ZrB2 (P6/mmm), Zn migration by the vacancy mechanism, on Zr's site, paired with a vacancy of Zr / r2SCAN (remark: this method missed its lab check; may not be converged with the cell's size) / extrinsic diffusion activation energy (fixed vacancy concentration): 4.57 eV
cubic cobalt monosilicide (No. 198), one H atom captured by the Si monovacancy, H in 3-fold Co coordination / r2SCAN+rVV10 on rescaled r2SCAN geometries (remark: not checked against measurements) / ZPE-uncorrected E_bind(H_i–vacancy) with attraction taken as positive: 1.41 eV / Eb(H–vacancy) for interstitial H (positive = bound, incl. r²SCAN ZPE): 1.43 eV
In-Ga-O in the amorphous phase (In:Ga at. ratio 1:1), Ga atom (with a share of the trapped electrons; neighbours O at 1.83, 1.85 and 1.85 Å; nearest metal In at 2.79 Å; 1.63 Å from the defect) at an O vacancy with one H 4.3 Å away (charge -1; as H on metal; the missing O was bonded to 1 In and 2 Ga; the metals nearest to the vacant site are Ga at 1.6 Å, Ga at 1.7 Å, In at 1.8 Å, Ga at 2.7 Å and Ga at 4.2 Å) / LAK ΔSCF on r2SCAN geometries (remark: not checked against measurements; a learned potential made the glass; metals trap two of the electrons, and in HSE06 such forms are almost never as stable as charge +1; without the cell's charged background, about 0.2 eV higher per unit of positive charge) / Ga 2p core-level binding energy shift relative to the Ga average in the defect-free film: -0.63 eV
(110)-oriented germanium in which every top surface atom carries one H atom, etch step (*Ge)(*GeH)GeF2 + HCl(g) → (*GeH)GeClF2 + *GeH (HCl breaking the Ge-Ge back bond; once the site has reacted with 1 HF), 1.36 nm² supercell / transition-state theory on HSE06-D3(BJ)//r2SCAN+rVV10 with a ωB97M-V cluster correction (remark: r2SCAN+rVV10 missed its lab check on barriers) / log10 of the reaction rate per free site in s⁻¹ from the gas phase at 1 Torr and 25 °C: -28.9 / log10 of the reaction rate per free site in s⁻¹ from the gas phase at 1 Torr and 250 °C: -15.2 / log10 of the reaction rate per free site in s⁻¹ from the gas phase at 1 Torr and 600 °C: -7.8 / log₁₀[k(25 °C)/s⁻¹] for reaction from the adsorbed complex: -22.3 / log₁₀[k(250 °C)/s⁻¹] for reaction from the adsorbed complex: -7.5